Simulation summary

* ordered W₀.₇₅Mo₀.₂₅S₀.₅Se₁.₅ [P-6m2], neutral Mo self-interstitial, periodic cell with 36 atoms: TPSSh (remark: doubtful: the step to a band edge, which was taken from another method's bands, may not hold here) calculated gap between filled and empty levels 0.000 eV
* ordered Cd₀.₈Zn₀.₂S₀.₂Te₀.₈ [R3m]: PBEsol bulk modulus 45 GPa
* Y2Pd6In [P-3m1]: MACE-MPA-0 (machine-learned potential) formation energy -0.74 eV/atom
* Y2ZrPd9 [P4/mmm], neutral Y interstitial, 24-atom cell, from the pure elements: r²SCAN+SOC (remark: doubtful: it includes the strain energy of another functional's geometry) formation energy 7.47 eV
* chrome carbide [Cmcm], N incorporated on the C sublattice (6-fold site), substitution level 1/12: BEEF-vdW (remark: doubtful: it includes the strain energy of another functional's geometry) substitution energy -0.65 eV
* Co₈FeRu₅Ni₂ [I-42m]: SevenNet-l3i5 (machine-learned potential) volume 11.7 Å³/atom
* Zr6VSb2 [P31m], Pb substituting for Sb, 1 in 6: PBEsol substitution energy 1.33 eV
* TiCu6Al6 [C2/m], Ge substituting for Al (site 2 of 3), 1 in 12: r2SCAN substitution energy 0.79 eV
* copper metasilicate [P2₁/m], Hf incorporated on the Cu sublattice, substitution level 1/6: LDA (remark: not the ground state; doubtful: the moment doesn't fit the electron count, so bands are partly filled on this k-mesh) net spin moment of the cell 1.611 μB, largest spin moment on one atom 0.438 μB
* Ti₂Ag [I4/mmm], (100) face, thickness t = 4.4 Å: HSE06 work function 3.68 eV
* scandium monoxide [R-3m], (10-10) face, thickness t = 9.5 Å: LDA (remark: doubtful: it includes the strain energy of another functional's geometry) surface energy 1.55 J/m2
* MgCoGe [P4/nmm], (100) face, thickness t = 17.3 Å: SCAN+rVV10 (remark: doubtful: it includes the strain energy of another functional's geometry) surface energy 1.75 J/m2
* NiAg₂Cu₅ [Pmmm], neutral interstitial C, periodic cell with 32 atoms: LDA density of states within about 0.4 eV of the Fermi level 0.370 states/eV per atom
* ordered Mg₀.₅Cd₀.₅Te [R3m], Ga incorporated on the Mg sublattice (site 1 of 2), substitution level 1/8: TM (remark: doubtful: the moment doesn't fit the electron count, so bands are partly filled on this k-mesh) net spin moment of the cell 0.556 μB, largest spin moment on one atom 0.137 μB
* CsCl-type VRu, Sn incorporated on the vanadium sublattice, substitution level 1/16: SG4 substitution energy 0.08 eV
* ordered VMoSi₃.₅Ge₀.₅ [Cm]: r2SCAN bulk modulus 196 GPa
* TiV [P4/nmm], (001) face, thickness t = 6.4 Å: LDA density of states within about 0.2 eV of the Fermi level 1.203 states/eV per atom
* Pt₂AgGe [C2/m]: HSE06 calculated band gap 0.00 eV
* Na₂MoCl₆ [P-31m]: r2SCAN formation energy -1.51 eV/atom [experiment: Na2MoCl6 (phase not stated): formation enthalpy -1372 kJ/mol]
* ordered In₀.₈₇₅Al₀.₁₂₅P₀.₅As₀.₅ [Pm]: HSE06 calculated widest gap near the Fermi level 1.026 eV, calculated gap between filled and empty levels 1.026 eV
* ilmenite-type zinc metastannate [R-3], Zr incorporated on the Zn sublattice, substitution level 1/8: r²SCAN+rVV10 substitution energy -3.17 eV
* LaTiSb₂ [P4/nmm]: PBEsol volume 25.6 Å³/atom
* ordered Ga₀.₆₂₅Al₀.₃₇₅Te₀.₁₂₅Se₀.₈₇₅ [P3m1]: MACE-MPA-0+D3(BJ) (machine-learned potential) bulk modulus 35 GPa
* Sc₅PtNi₄ [P4/mmm], (110) face, thickness t = 8.9 Å: HISS work function 3.53 eV
* Zr₃CrAl₂C₂ [P3m1], neutral vacancy on the Zr sublattice (site 2 of 3), periodic cell with 32 atoms: HSE06 density of states within about 0.4 eV of the Fermi level 0.362 states/eV per atom, spin polarisation near the Fermi level -11.33 %, net spin moment of the cell 10.04 μB, largest spin moment on one atom 2.646 μB
* Co3Pt2Ni3 [Pmmm]: r2SCAN lattice constant a 3.556 Å, lattice constant b 3.709 Å, lattice constant c 7.306 Å, density 12.80 g/cm³, mean distance to the nearest neighbour 2.542 Å, mean distance from Pt to its 12 nearest neighbours 2.574 Å
* ordered GaTe₀.₂₅Se₀.₆₂₅S₀.₁₂₅ [P1], Bi incorporated on the Te sublattice (site 2 of 2), substitution level 1/4: LDA (remark: doubtful: it includes the strain energy of another functional's geometry) substitution energy 1.12 eV
* ε-titanium monoxide, Ta incorporated on the Ti sublattice (6-fold site), substitution level 1/18: r2SCAN density of states within about 0.4 eV of the Fermi level 0.357 states/eV per atom
* N₂SI₂ [P2₁/c]: r²SCAN+D3(BJ) volume 28.4 Å³/atom
* MnFeGe [Pnma], Si incorporated on the Ge sublattice, doped with 12.5% silicon: r2SCAN density of states within about 0.4 eV of the Fermi level 0.356 states/eV per atom, spin polarisation near the Fermi level -29.61 %, net spin moment of the cell 41.34 μB, largest spin moment on one atom 3.275 μB
* Sc₂Zr₃Zn₂ [R3m], (11-20) face, thickness t = 11.9 Å: r2SCAN mean distance to the nearest neighbour 2.801 Å, distance between the film's outermost nuclei 10.03 Å, shortest distance between two atoms 2.585 Å
* ordered Na₀.₂₅Li₀.₇₅TiIrSn [P-43m]: MACE-MPA-0 (machine-learned potential) formation energy -0.55 eV/atom